First-principles data

| Formula | Case | Theory | Remark | Zero-point energy (ZPE) contribution to the transition state energy, referenced to the isolated molecule and the empty glass [eV] |
|---|---|---|---|---|
| phosphosilicate glass with one P to eight Si (modelled as Si32P4O74) | reaction P-O + HBr → P-Br + H-O of one molecule with one P-O bond, at one 1.56 Å bond picked as typical, with the attacked P bonded to 4 O, and the leaving O to 1 P and 1 Si at an angle of 127° to the bond | r2SCAN+rVV10 | the glass is a bond-switching model; other bonds change too; the highest of 2 saddles; a higher saddle may lie on the way | 0.08 |
| Zn2SiO4 with an amorphous structure | reaction Si-O + NH3 → Si-NH2 + H-O of one molecule with one Si-O bond, at a 1.64 Å scissile bond chosen as representative, where the attacked silicon has 4 O ligands and the leaving oxygen binds 1 Si and 2 Zn at 121° and 125° to the bond | r2SCAN+rVV10 | a learned potential made the glass; other bonds change too; the highest of 2 saddles; rough, as the saddle's unstable mode wasn't resolved; a higher saddle may lie on the way | 0.07 |